DFT results

[HSE06+D3] Bi2STeI2 (P3m1): calculated lowest direct band-gap energy E_dir = 1.743 eV
[r²SCANh] GeGaAsTe (P3m1) (remark: doubtful: the step to a band edge, which was taken from another method's bands, may not hold here): calculated lowest direct band-gap energy E_dir = 0.474 eV
[GW (G0W0 from r²SCAN)] cubic Hf3N4 (I-43d), uniaxial [110] strain of -1.5%: calculated lowest direct band-gap energy E_dir = 1.592 eV [measured: unstrained Hf3N4 (cubic Th3P4 type, I-43d): band gap 1.8 eV (nearly direct; spectroscopy combined with theory, soft X-ray spectroscopy)]
[TM] ordered W0.5Mo0.5Te2 (R3m): calculated lowest direct band-gap energy E_dir = 0.939 eV